r2SCAN+SOC gives the (11-20) surface of Ba1 Mg1 Pd1 Sr1 (space group R3m, no. 160) (11.4 Å thick) an electron work function of 2.70 eV. PBEsol gives a neutral N vacancy in a sheet of CuC3NH4I (40-atom cell) an electron work function of 4.61 eV. HSE06 predicts that the (10-10) surface of Ni1 Pt1 Y1 (space group P-62m, no. 189) (11.7 Å thick) has an electron work function of 3.29 eV. PBEsol gives the (100) surface of Mn2Ga5 (space group P4/mbm) (4.3 Å film) an electron work function of 4.35 eV.